DFT results

Sr2CoPO6 (space group No. 225) | MS-B86bl | calculated E_g 0.00 eV
HgSnSe (space group No. 156) | hybrid DFT (HSE06) | calculated E_g 0.00 eV
BaLa2O4 (space group No. 63) | DFT (r2SCAN) | calculated E_g 3.07 eV
FeCo4Pd (space group P3m1) | PBEsol+DMFT | calculated E_g 0.00 eV
MnCoBi3 (space group No. 65) | SOGGA11 | calculated E_g 0.00 eV
Ta2GaC MAX phase (space group No. 194) | r2SCAN+rVV10 | calculated E_g 0.00 eV
ordered W0.75Mo0.25O3 (space group No. 107) | hybrid DFT (HSE06) | calculated E_g 1.47 eV
FeP (space group No. 139) | DFT (LDA) | calculated E_g 0.00 eV